First-principles data

compound & symmetry & case & functional & remark & result \\
\hline
MnAl12 & Im-3 & Ge substituting for Al, 1 in 24 & r2SCAN & - & density of states within about 0.4 eV of the Fermi level 0.280 states/eV per atom \\
Nb$_{5}$SbO$_{6}$ & No. 139 & - & PBEsol & - & density of states within about 0.4 eV of the Fermi level 0.369 states/eV per atom; shear modulus (Hill average) 104.3 GPa; Young's modulus (Hill average) 268.0 GPa; highest zone-centre vibration of the computed cell 617.0 cm⁻¹ \\
TiNbSi4 & F222 & - & PBE & - & density of states within about 0.4 eV of the Fermi level 0.279 states/eV per atom \\
WMoS2O2 & Cmmm & - & PBE & - & density of states within about 0.4 eV of the Fermi level 0.556 states/eV per atom \\
LuAl3 & P63/mmc & - & PBEsol & - & density of states within about 0.4 eV of the Fermi level 0.373 states/eV per atom \\
RuNiSi$_{4}$ & No. 123 & - & optB88-vdW & doubtful & density of states within about 0.4 eV of the Fermi level 0.363 states/eV per atom \\
NbTaC$_{2}$ & No. 123 & Hf$_{\mathrm{Nb}}$ defect, sublattice concentration 1/8 & r2SCAN & - & density of states within about 0.4 eV of the Fermi level 0.317 states/eV per atom \\
HfTiCN & No. 160 & O$_{\mathrm{N}}$ defect, 25% O-doped & LDA & - & density of states within about 0.4 eV of the Fermi level 0.320 states/eV per atom \\
LiSn2As2 & C2/m & - & r2SCAN & - & density of states within about 0.4 eV of the Fermi level 0.260 states/eV per atom; highest zone-centre vibration of the computed cell 241.0 cm⁻¹ \\
nickel disilicide & No. 225 & Pd$_{\mathrm{Ni}}$ defect, sublattice concentration 1/8 & PBE & - & density of states within about 0.4 eV of the Fermi level 0.309 states/eV per atom \\
Hf$_{4}$CN$_{3}$ & No. 221 & Ti$_{\mathrm{Hf}}$ defect (next to 6 N), sublattice concentration 1/16 & r2SCAN & - & density of states within about 0.4 eV of the Fermi level 0.280 states/eV per atom \\
Au$_{5}$Sr & No. 191 & - & SCAN & - & density of states within about 0.4 eV of the Fermi level 0.326 states/eV per atom \\